Calculations on an isolated pair of neutral Br and Cs atoms (lowest electronic state found, the interaction energy over the bare nuclei's repulsion) with scalar-relativistic r²SCAN (remark: not checked against measurements) yield a screening function Φ(R = 1.3 Å) of 0.00383, a screening function Φ(R = 1.4 Å) of 0.00289, a screening function Φ(R = 1.5 Å) of 0.00217, a screening function Φ(R = 1.6 Å) of 0.00163, a screening function Φ(R = 1.8 Å) of 0.000860 and a screening function Φ(R = 2 Å) of 0.000357.
Calculations on an O atom (bonded to 2 In and 1 Ga at 1.80 to 2.16 Å) in In-Ga-Zn oxide (amorphous, 2:1:1 metal atomic ratio) (melt-quench model no. 5, without defects) with HSE06 on r²SCAN geometries (remark: such values missed their lab check; a learned potential made the glass) yield a C_Q (e²qQ/h) of ¹⁷O of -3.70 MHz.
With DFT-r2SCAN, we obtain for a Ga atom (bonded to 4 O; 2.49 Å from the defect) at interstitial H (charge -1; as H on metal; nearest metals In at 1.7 Å, Ga at 2.5 Å, Ga at 2.6 Å, Zn at 3.2 Å and Ga at 3.3 Å) in In-Ga-Zn oxide (amorphous, 2:2:1 metal atomic ratio) (remark: not checked against measurements; a learned potential made the glass; usually not the lowest form at this charge; includes a lasting rearrangement of the glass; without the cell's charged background, about 0.2 eV higher per unit of positive charge; with the core hole its sign may differ) an initial-state Ga 1s core-level shift (CLS) from the mean Ga binding energy in the defect-free film of -0.18 eV and an initial-state ΔBE(Ga 1s) vs. the same atom without the defect of 0.02 eV.
With PBEsol + a Boltzmann size-effect model, we obtain for Zr2Al [I4/mcm] (averaged over orientations, single crystal with fully diffuse surfaces) (remark: not checked against measurements; its bulk resistivity comes from a calculation that missed its lab check) a square-wire resistivity at 295 K and 5 nm linewidth of 77.3 μΩ·cm, a square-wire resistivity at 295 K and 10 nm linewidth of 64.2 μΩ·cm, a square-wire resistivity at 295 K and 20 nm linewidth of 58.0 μΩ·cm and a square-wire resistivity at 295 K and 50 nm linewidth of 54.5 μΩ·cm.